DFT results

At the r2SCAN+rVV10 level, a free-standing (100) film of 6 cation layers cut from polar orthorhombic (Pca21) HfO2 (polar axis c, 1×2 cell, bare, doped with 1 Zr for Hf per 51 Å² cell, dopants in the second cation layer) (remark: not checked against measurements) shows a solution energy (taking up monoclinic ZrO2 and giving off monoclinic HfO2) of -0.037 eV per Zr and an E_vac offset change vs. undoped film (dopant-side face − far face) of -0.04 eV.